Computed values

Formula  Space group  Functional  Crystallographic density Dx [g/cm^3]  Formation energy with respect to competing phases [meV per atom]  Crystal binding energy relative to isolated atoms [eV/atom]  Density of states at the Fermi level [per eV per atom]
ZrSi6  Cmcm  r2SCAN  3.30  56  5.04  0.11
Ba2NiGe2P5  P21/c, no. 14  r2SCAN  4.42  66  4.01  0.19